Computed values

r²SCAN run on Li7Pb2 (space group Cmmm, No. 65), -0.75% uniaxial strain along [100] finished: longest distance from Li to its first shell of neighbours = 3.485 Å
PBE run on K4Li2AsP (space group Amm2, No. 38), +1.5% biaxial strain in the (001) plane finished: longest distance from Li to its first shell of neighbours = 2.491 Å, strain normal to the (001) plane = -1.030 %